First-principles data

When As substituting for Si at the Σ5 (001) twist grain boundary in diamond-cubic Si (most stable site, charge +1, one solute atom per 1.48 nm²) is calculated with r2SCAN (remark: no finite-size charge correction), the shortest As-Si distance from the solute is 2.34 Å and the volume of the Voronoi polyhedron around the As solute is 20.2 Å^3. When As substituting for Si at the (112)[1-10] symmetric tilt grain boundary in C11b WSi2 (most stable site, one solute atom per 0.82 nm²) is calculated with r2SCAN, the shortest As-Si distance from the solute is 2.39 Å, the shortest As-W distance from the solute is 2.48 Å, the net Bader charge of the As solute is -0.74 e and the volume of the Voronoi polyhedron around the As solute is 17.1 Å^3.